Calculated properties

compound & symmetry & system & functional & remark & ω_max(Γ) [cm-1] \\
\hline
C14H12F12I2N2 & #2 & at 2 GPa & r2SCAN+D3(BJ) & without LO-TO splitting & 3158 \\
ZnAl2HfN4 & #121 & - & GGA-PBEsol & without LO-TO splitting & 744 \\
BeHg3STe3 & #38 & - & PET-OMat-S (machine-learned potential) & without LO-TO splitting & 436 \\
Sr4Bi2Se & I4/mmm & - & GGA-PBEsol & without LO-TO splitting & 262 \\
C15 Au2Pb & - & (001) in-plane biaxial strain of -0.5% & GGA-PBEsol & without LO-TO splitting & 187 \\
Ca5PdCd4 & #123 & - & GGA-PBEsol & without LO-TO splitting & 211 \\
DyMnSb2 & P4/nmm & - & PET-OMat-S (machine-learned potential) & without LO-TO splitting & 181 \\
Ta6FeC3S6 & #12 & - & MACE-MPA-0 (machine-learned potential) & without LO-TO splitting & 572 \\
Sc6PAs5 & #12 & - & PET-MAD-S 1.6 (machine-learned potential) & without LO-TO splitting & 274 \\
CsBaI3 & #63 & - & MACE-MPA-0 (machine-learned potential) & without LO-TO splitting & 103 \\
PbZnSe2 & #123 & - & PET-OMat-S (machine-learned potential) & without LO-TO splitting & 135 \\
BaBiCuSe3 & #63 & - & MACE-MPA-0 (machine-learned potential) & without LO-TO splitting & 179 \\